| compound | space group | case | functional | result |
|---|---|---|---|---|
| Cd2InVO6 | C2/m, #12 | +2% axial strain in the [001] direction | GGA-PBEsol | cell parameter a 9.388 angstrom; b 5.522 angstrom; c-axis length 5.514 angstrom; calculated density 6.909 g/cm³; mean nearest-neighbor separation 1.973 angstrom; d_min(In–first shell) 2.154 angstrom |
| Sn2Ge3SSe4 | Cm, #8 | (001) biaxial strain, ε = -0.5% | r²SCAN | cell parameter a 12.64 angstrom; b 5.783 angstrom; c-axis length 9.027 angstrom; calculated density 5.376 g/cm³; mean nearest-neighbor separation 2.584 angstrom; d_min(Ge–first shell) 2.431 angstrom |